crystal & system & method & remark & result \\
\hline
α-cristobalite SiO2(101) with 4.9 NH2 per nm² & band of the symmetric N-H stretch of hydrogen-bonded NH2 bonded to Si (one mode per cell) at the reacting site after the step N-H* + Hf(NEtMe)4 → N-Hf(NEtMe)3* + HNEtMe, 1.6 nm² cell & PBEsol & one of several forms of this termination; the product may have lower forms & mean length of the stretching bonds 1.029 Å \\
NH$_2$/NH-terminated β-Si$_3$N$_4$(0001) (6.0 NH$_2$ nm⁻², 6.0 NH nm⁻²) & band of the Si-N stretch of NH bonded to Hf and Si (mixed with the motion of the slab's own bonds; one mode per cell) at the reacting site after the step N-H* + Hf(MeCp)2Me(OMe) → N-Hf(MeCp)2(OMe)* + CH4, supercell cross-section 1.5 nm² & rev-vdW-DF2 & the product may have lower forms & mean length of the stretching bonds 1.735 Å \\
Si(110) slab with H atoms on the remaining surface sites & band of the Si-H stretch of SiH bonded to Si (one mode per cell) at the reacting site after the step SiH3* → SiH* + H2(g) (at two bonded surface atoms (Si-SiH3 and Si-H)), supercell cross-section 1.3 nm² & r2SCAN+rVV10 & the product may have lower forms & mean length of the stretching bonds 1.523 Å; Cartesian force constant between the bond's two atoms (along the bond) 14.2 eV/Å² \\